First-principles data

formula & symmetry & system & theory & result \\
\hline
tetragonal LaCuZnGa$_{2}$ & I$\bar{4}$m2 & - & HSEsol & density of states within about 0.4 eV of the Fermi level 0.332 states/eV per atom \\
rhombohedral LaY$_{2}$Fe$_{9}$ & R$\bar{3}$m & - & r²SCAN & density of states within about 0.4 eV of the Fermi level 0.927 states/eV per atom; spin polarisation near the Fermi level -66.42 %; largest spin moment on one atom 2.666 μB \\
SrMg2Rh2 & P4/mbm & - & LDA & density of states within about 0.4 eV of the Fermi level 0.529 states/eV per atom \\
Fe4PtNi3 & Pmma & - & r²SCAN & density of states within about 0.4 eV of the Fermi level 0.680 states/eV per atom; spin polarisation near the Fermi level -60.11 %; largest spin moment on one atom 3.057 μB \\
monoclinic Mg$_{4}$CuIn & C2/c & Zn$_{Mg}$ (13-fold site), 1 out of 16 & HISS & density of states within about 0.4 eV of the Fermi level 0.299 states/eV per atom \\
Ca3Mg3In8 & C2/m & neutral Mg-on-Ca antisite (17-fold site), 28-atom cell & GAM & density of states within about 0.4 eV of the Fermi level 0.433 states/eV per atom \\
hR6-CaSi$_{2}$ & - & - & r²SCAN & density of states within about 0.4 eV of the Fermi level 0.147 states/eV per atom \\
B2 RuSi & - & Pb$_{Ru}$, Pb doping level: 6.25% & optB88-vdW & density of states within about 0.4 eV of the Fermi level 0.345 states/eV per atom \\
orthorhombic La$_{2}$PdCu$_{3}$As$_{4}$ & C222 & Au$_{Cu}$ (4-fold site), 1 out of 9 & OFR2 & density of states within about 0.4 eV of the Fermi level 0.334 states/eV per atom \\
tetragonal Ag$_{2}$CuSbSe$_{4}$ & I$\bar{4}$2m & Li$_{Ag}$, 1 out of 8 & AM05 & density of states within about 0.4 eV of the Fermi level 0.327 states/eV per atom \\
CuPd6AuSn4 & P-3m1 & - & GGA-PBEsol & density of states within about 0.4 eV of the Fermi level 0.374 states/eV per atom \\
tetragonal YPt$_{2}$Ge$_{2}$ & P4/nmm & - & optB88-vdW & density of states within about 0.4 eV of the Fermi level 0.513 states/eV per atom \\
hexagonal HfZrN$_{2}$ & P$\bar{6}$m2 & Pb$_{Hf}$, 1 out of 9 & GGA-PBEsol & density of states within about 0.4 eV of the Fermi level 0.261 states/eV per atom \\
trigonal Ta$_{3}$WCr$_{8}$ & P3m1 & Mn$_{Cr}$ (site 2 of 4), 1 out of 24 & optB88-vdW & density of states within about 0.4 eV of the Fermi level 1.154 states/eV per atom \\
α-Ti & - & Ga$_{Ti}$, Ga doping level: 2.08% & r²SCAN & density of states within about 0.4 eV of the Fermi level 1.107 states/eV per atom \\
B2 VRu & Pm$\bar{3}$m & Ni$_{V}$, 1 out of 16 & rMS-RPBEl & density of states within about 0.4 eV of the Fermi level 1.220 states/eV per atom \\